Nb5Bi (Cmmm) / DFT (LDA) / density of states N(E) averaged over approximately E_F ± 0.4 eV: 0.853 states/eV per atom
ZrTi2InB (P4/mmm) / r²SCAN+SOC / density of states N(E) averaged over approximately E_F ± 0.2 eV: 0.660 states/eV per atom
TiAl3-type VPd3, applied [100]–[001] shear of +3% / PBEsol+SOC / density of states N(E) averaged over approximately E_F ± 0.2 eV: 0.856 states/eV per atom / highest spin moment of any atom: 0.495 Bohr magnetons / largest single-atom μ_orb (magnitude): 0.005 Bohr magnetons
BeH2 (beryllium hydride) (I-42d) / PBEsol on HSE06 bands + SOC / μ_h (⊥ c, 300 K): 72.62 cm²/(V s) / c-axis hole mobility at 300 K: 90.30 cm²/(V s) / hole mobility along the stress direction at 300 K: 72.62 cm²/(V s) / average hole mobility perpendicular to the stress at 300 K: 81.46 cm²/(V s)
ordered Ba0.75Sr0.25GaSi (P-6m2), ε = -2.25% along [0001], all other strain components zero / HISS / density of states N(E) averaged over approximately E_F ± 0.4 eV: 0.337 states/eV per atom / total energy per atom referenced to zero strain: 3.898 meV per atom / longitudinal stress in uniaxial tension (+) or compression (−): -2.118 GPa
Ca2Au3 (P-3m1) / HISS / volume: 25.8 A^3/atom
HfPtSSe3 (P3m1), (0001) plane strained biaxially by +1.5% / r²SCAN+D3(BJ) / minimum optical phonon frequency ω_min at the Γ point (imaginary modes negative): 23.12 cm^-1
HYSe2 (R3m) / DFT-PBEsol / minimum optical phonon frequency ω_min at the Γ point (imaginary modes negative): -1003 cm^-1